{"formula": "SiF3 adsorbed on Co/Si-terminated CoSi2(110)", "xc": "rev-vdW-DF2", "minimum bond length from adsorbed-species silicon to surface cobalt [Å]": 2.25, "longest F-Si bond length in the adsorbate [Å]": 1.62}